scalar-relativistic LDA gives an isolated pair of neutral Cu and Xe atoms (lowest electronic state found, head-on collision, by centre-of-mass energy) (remark: not checked against measurements) a minimum interatomic separation R_min in a collision at 1 eV of 2.017 Å, a minimum interatomic separation R_min in a collision at 3 eV of 1.848 Å, a minimum interatomic separation R_min in a collision at 10 eV of 1.614 Å, a minimum interatomic separation R_min in a collision at 30 eV of 1.372 Å, a minimum interatomic separation R_min in a collision at 100 eV of 1.101 Å and a minimum interatomic separation R_min in a collision at 300 eV of 0.875 Å.